{"compound": "C₁₀H₁₄N₂O₃", "space_group": "P1̄", "method": "r2SCAN+rVV10", "mean Bader charge (C) [e]": 0.16, "mean Bader charge (H) [e]": 0.12, "mean Bader charge (O) [e]": -0.79, "mean Bader charge (N) [e]": -0.43}